- MgSc2O4 (space group Fd-3m, No. 227): r²SCAN mass per unit volume 3.54 g/cm³, energy above the lowest-energy combination of other phases 45 meV atom⁻¹, atomization energy per atom 6.58 eV/atom
- DyCo12B6 (space group R-3m, No. 166): r²SCAN mass per unit volume 8.39 g/cm³, energy above the lowest-energy combination of other phases 23 meV atom⁻¹, DOS(E_F) 0.58 per eV per atom
- Nb2Ga4C5 (space group R-3m, No. 166): r²SCAN mass per unit volume 6.71 g/cm³, energy above the lowest-energy combination of other phases 355 meV atom⁻¹, atomization energy per atom 5.55 eV/atom, DOS(E_F) 0.15 per eV per atom
- PtGaGe (space group Pnma, No. 62): r²SCAN mass per unit volume 11.22 g/cm³, energy above the lowest-energy combination of other phases 201 meV atom⁻¹, atomization energy per atom 4.42 eV/atom, DOS(E_F) 0.40 per eV per atom
- RbAg2Te2 (space group I4/mmm, No. 139): r²SCAN+rVV10 mass per unit volume 6.17 g/cm³, energy above the lowest-energy combination of other phases 29 meV atom⁻¹, atomization energy per atom 2.91 eV/atom, DOS(E_F) 0.41 per eV per atom
- LaBO3 (space group Pnma): r²SCAN+rVV10 mass per unit volume 5.37 g/cm³, energy above the lowest-energy combination of other phases -81 meV atom⁻¹, atomization energy per atom 7.18 eV/atom; vs observed: LaBO3 (high-temperature monoclinic, P21/m): density 5.12 g/cm³ (X-ray density)
- Cs3AlO3 (space group P21/c): r²SCAN+rVV10 mass per unit volume 4.92 g/cm³, energy above the lowest-energy combination of other phases -5 meV atom⁻¹, atomization energy per atom 4.25 eV/atom
- Tl6WO12 (space group R-3): r²SCAN mass per unit volume 10.26 g/cm³, energy above the lowest-energy combination of other phases -5 meV atom⁻¹, atomization energy per atom 3.95 eV/atom
- Li6Sb2As (space group P-62m, No. 189): r²SCAN mass per unit volume 3.63 g/cm³, energy above the lowest-energy combination of other phases 18 meV atom⁻¹, atomization energy per atom 2.62 eV/atom, DOS(E_F) 0.22 per eV per atom
- TbZnSn2 (space group P4/nmm): r²SCAN mass per unit volume 8.26 g/cm³, energy above the lowest-energy combination of other phases 27 meV atom⁻¹, DOS(E_F) 0.38 per eV per atom
- Pu2Ga3Al (space group P63/mmc): r²SCAN mass per unit volume 10.28 g/cm³, energy above the lowest-energy combination of other phases -3 meV atom⁻¹, atomization energy per atom 3.63 eV/atom, DOS(E_F) 0.69 per eV per atom
- simple cubic arsenic: r²SCAN+rVV10 mass per unit volume 6.35 g/cm³, energy above the lowest-energy combination of other phases 129 meV atom⁻¹, atomization energy per atom 2.93 eV/atom, DOS(E_F) 0.39 per eV per atom; vs observed: As (R-3m): cohesive energy 302.5 kJ/mol; As (trigonal, R-3m): density 5.7 g/cm³ (native mineral)